Simulation summary

HISS run on an O vacancy near the interface of HfO2/SiO2 on Si(110), 0.5 Å into the amorphous SiO2 from interface 1, the upper (110) face of Si against SiO2, total charge 0, reaction: Si-Si + HF → Si-F + H-Si (remark: one path at one site in one model; not checked against measurements) finished: IS energy referenced to the separated reactants, neutral site and gas-phase HF = 1.34 eV, transition-state energy relative to the isolated neutral site and gas-phase HF = 1.68 eV, EFS relative to neutral site + HF(g) = -1.11 eV
r2SCAN+rVV10 run on normal Si–O bond near the interface of SiO₂ on Si₀.₅Ge₀.₅(001) with its lattice strained to that of Si, 0.8 Å into the amorphous SiO2 from interface 1, total charge 0, reaction: Si-O + HF → Si-F + H-O (remark: one path at one site in one model; an end point may not be fully relaxed; not checked against measurements) finished: IS energy referenced to the separated reactants, neutral site and gas-phase HF = -0.35 eV, transition-state energy relative to the isolated neutral site and gas-phase HF = 1.36 eV, EFS relative to neutral site + HF(g) = 0.95 eV
HISS run on an O vacancy near the interface of amorphous Al2O3 on amorphous SiO2, 0.9 Å into the amorphous SiO2 from interface 1, total charge 0, reaction: Si-Si + HF → Si-F + H-Si (remark: one path at one site in one model; not checked against measurements) finished: IS energy referenced to the separated reactants, neutral site and gas-phase HF = -0.20 eV, transition-state energy relative to the isolated neutral site and gas-phase HF = 1.84 eV, EFS relative to neutral site + HF(g) = -0.20 eV